r2SCAN+rVV10 run on α-cristobalite SiO2(101) with 4.9 single silanols per nm², band of the Hf-O stretch of OH bonded to Hf (mixed with the motion of the slab's own bonds; the highest in wavenumber of 3 such; one mode per cell) at the reacting site before the step Hf-O-H* + ZnEt2 → Hf-O-ZnEt* + C2H6 (earlier: HfCl4 binds at O-H and loses Cl as HCl, then H2O replaces the grafted group's Cl with OH, releasing HCl (three times)), 1.6 nm² cell (remark: not checked against measurements; less sure, as it couples to atoms that were held) finished: IR intensity per cell with the field normal to the surface = 110 km/mol
TASK on r2SCAN+rVV10 geometries run on a shorted capacitor of polar (Pca21) Hf0.5Zr0.5O2 (001) between RuAl(110) electrodes, 8 cation planes thick, ordered alloy, CsCl-type RuAl strained to fit the film, abrupt single-domain model, polarization counted from cubic fluorite, with 1/2 O removed for each outermost cation at its top interface, polarized away from the top interface (remark: not checked against measurements) finished: out-of-plane electric field E_film (negative if opposed to the polarization P) = 2.2 MV/cm
r2SCAN+rVV10 run on hydroxylated bixbyite In2O3(111) with 3.4 bridging OH/nm², reaction O-H* + O-In(OH)2* → (O)2In(OH)* + H2O (condensation; following O-H* + InMe3 → O-InMe2* + CH4 and then O-InMe2* + H2O → O-InMe(OH)* + CH4 and then O-InMe(OH)* + H2O → O-In(OH)2* + CH4; the grafted In is bonded to one O and one OH of the surface), slab model with a 1.78 nm² lateral cell (remark: not checked against measurements) finished: ΔEr at the best site identified, products at infinite separation = 1.39 eV
TASK on r2SCAN geometries run on InAlP2 in the P-4m2 structure with 12.5% Cd occupancy of the Al sublattice (1.4×10²¹ cm⁻³), ordered alloy, neutral dopants in a periodic supercell, undoped r2SCAN lattice parameters, without SOC (remark: the same calculation in HSE06 missed its lab check; the band edge that is followed isn't the host's outermost in this method) finished: theoretical doping-induced band gap change between the host-like band edges = -0.024 eV
optB88-vdW//rev-vdW-DF2 run on reaction Si2H6* + Cl* → SiH3SiH2* + HCl* on Ni-terminated δ-Ni2Si(100) (axes b < a < c) precovered with 5.7 Cl per nm², slab area 1.05 × 10⁻¹⁴ cm² per cell (remark: the same calculation in rev-vdW-DF2 missed its lab check on clean surfaces' barriers) finished: ETS(covered) − ETS(clean), both relative to the gas phase = 1.79 eV
HSE06 hybrid DFT run on monoclinic HfO2 [P21/c], Sn on Hf's site next to Y on Hf's site, in its lowest form at each charge (remark: the supercell may bias an open shell's anisotropy; not checked against measurements) finished: lowest principal elastic dipole moment at charge 0 (positive sign: defect expands the lattice) = 6.5 eV, second-largest principal component of the elastic dipole tensor for charge state 0 (positive if the defect expands the lattice) = 13.2 eV, maximum eigenvalue of the elastic dipole tensor Pij for q = 0 (positive = expansive) = 16.3 eV
LAK on r2SCAN geometries run on a-In–Ga–Zn–O with cation ratio In:Ga:Zn = 1:3:2, Ga atom (bonded to 5 O at 1.87 to 2.07 Å), quenched, defect-free, sample ID 8 (remark: such values missed their lab check; a learned potential made the glass) finished: nuclear quadrupole coupling constant C_Q of ⁷¹Ga = 11.4 MHz
r2SCAN on HSE06 geometries run on 4H-SiC, Ga_Si–Mg_Si, 4H polytype, Si(h) and Si(k) sites, q = 0, S = 3/2, symmetry ~Cs (remark: such values missed their lab check; not corrected for spin contamination; values under 150 MHz may be the supercell's) finished: DSS = -321 MHz, spin-spin ZFS parameter abs(ESS) = 13 MHz
HSE06 hybrid DFT run on rutile TiO2 [P4_2/mnm], Ru_Ti defect, charge -1, spin 1/2, about D2h symmetry, nucleus: Ru with 6 O at 2.00 to 2.05 Å, part of the defect and with the most spin (remark: not checked against measurements) finished: ¹⁰¹Ru quadrupole coupling constant CQ = -143 MHz, asymmetry parameter of the electric-field-gradient (EFG) tensor = 0.46
HSE06 on r2SCAN geometries run on amorphous Ga-Zn mixed oxide with a molar Ga-to-Zn ratio of 1:5, O atom (bonded to 5 Zn; 3.70 Å from the defect) at interstitial H (charge -1; as a hydroxyl; nearest metals Ga at 2.4 Å, Zn at 2.6 Å, Zn at 2.7 Å, Zn at 2.8 Å and Zn at 2.8 Å) (remark: such values missed their lab check; a learned potential made the glass; metals trap two of the electrons, and in HSE06 such forms are almost never as stable as charge +1; includes a lasting rearrangement of the glass) finished: ¹⁷O quadrupole coupling C_Q (eQV_zz/h) = 2.60 MHz
ωB97M-V//ωB97X-D3(BJ) run on gas-phase abstraction Ti(CH3)2Cp2 + CH3 → Ti(CH2)(CH3)Cp2 + CH4 finished: Eckart tunneling coefficient of the highest-lying transition state at 100 °C = 7.8, Eckart tunneling coefficient of the highest-lying transition state at 200 °C = 3.3, Eckart tunneling coefficient of the highest-lying transition state at 300 °C = 2.2, Eckart tunneling coefficient of the highest-lying transition state at 400 °C = 1.8
r2SCAN meta-GGA run on amorphous In-Ga-Zn oxide (In:Ga:Zn = 1:1:2), Zn atom (bonded to 5 O; 3.55 Å from the defect) at an O vacancy (charge 0; the missing O was bonded to 2 In, 1 Ga and 1 Zn; nearest metals Ga at 1.6 Å, In at 1.9 Å, Zn at 2.3 Å, In at 2.7 Å and Ga at 3.0 Å) (remark: not checked against measurements; a learned potential made the glass; includes a lasting rearrangement of the glass; with the core hole its sign may differ) finished: Zn 1s binding energy shift without final-state effects, relative to the Zn average in the defect-free film = -0.16 eV, change in the atom's initial-state Zn 1s binding energy on introducing the defect = -0.04 eV
r2SCAN on HSE06 geometries run on HfZrO4 [Pc], La on Hf's site next to Ta on Hf's site, polar orthorhombic phase, Hf and Zr in alternate (001) planes, charge +1, spin 1/2, about C1 symmetry, nucleus: O with 1 O at 2.08 Å, 2 Hf at 2.21 to 2.25 Å and 2 Zr at 2.22 to 2.33 Å, 2.08 Å from the atom with the most spin (remark: a lower, rearranged state exists; in a test radical the isotropic part was over 25% off the all-electron value) finished: isotropic hyperfine parameter a for ¹⁷O = -84.3 MHz, anisotropic ¹⁷O hyperfine coupling constant b (A∥ = a + 2b) = -63.1 MHz
HSE06 ΔSCF on r2SCAN+rVV10 geometries run on clean MgO(100) surface, C atom (bonded to 3 H and N; one of 4 alike) of intact adsorbed Hf(NEtMe)4, surface coverage 0.71 nm⁻² (remark: not checked against measurements) finished: core-level C 1s binding-energy shift relative to C bonded to 3 H and N in gaseous Hf(NEtMe)4, a mean over 4 such atoms = -0.91 eV
harmonic transition-state theory on r2SCAN+rVV10//rev-vdW-DF2 run on the reaction Ru(MeCp)2* → Ru(MeCp)* + (MeCp)* on Ru(0001) precovered with 7.5 O per nm², 1.59 nm² cell (remark: the same calculation in rev-vdW-DF2 missed its lab check on clean surfaces' barriers; DFT didn't follow the whole path; may be too fast, as any rise to the separated fragments isn't counted) finished: lg(k_fwd/s⁻¹) at 200 °C = -7.7, lg(k_fwd/s⁻¹) at 300 °C = -4.0, lg(k_fwd/s⁻¹) at 400 °C = -1.5, log10 of the reactive sticking probability at 300 °C, assuming no blocking by the layer = -7.2
r2SCAN with half a core hole run on amorphous In-Ga mixed oxide with a molar In-to-Ga ratio of 1:5, O atom (of a hydroxyl; neighbours Ga at 1.85 Å (which has 4 O), In at 2.12 Å (6 O); H at 1.019 Å; 1.02 Å from the defect) at interstitial H (charge +1; as a hydroxyl; nearest metals Ga at 2.4 Å, Ga at 2.5 Å, In at 2.5 Å, Ga at 2.7 Å and Ga at 3.3 Å), broadening width 1 eV, energies corrected to reproduce the experimental peak in ZnO (remark: such values missed their lab check; a learned potential made the glass) finished: photon energy at which the O K-edge absorption cross section first reaches 0.25 Mb = 533.46 eV, absorption-weighted mean photon energy ⟨E⟩ at the O K edge from 528 to 548 eV = 540.56 eV, energy of the 1st of 2 peaks in the oxygen K-edge X-ray absorption spectrum = 541.4 eV, energy of the 2nd of 2 peaks in the O K-edge XANES = 544.5 eV